First-principles data

| compound | functional | remark | adatom-surface atom exchange rate per path at 25 °C [s⁻¹] | adatom-surface atom exchange rate per path at 100 °C [s⁻¹] | adatom-surface atom exchange rate per path at 250 °C [s⁻¹] | adatom-surface atom exchange rate per path at 400 °C [s⁻¹] |
|---|---|---|---|---|---|---|
| isolated Ru adatom on Cu(100) with 25% Mn in the top layer | transition-state theory on PBEsol | not checked against measurements; functionals disagree on its spin; the added element's arrangement is assumed; the prefactor is assumed, and may be tenfold off | 0.015 | 11 | 23000 | 1.5e+06 |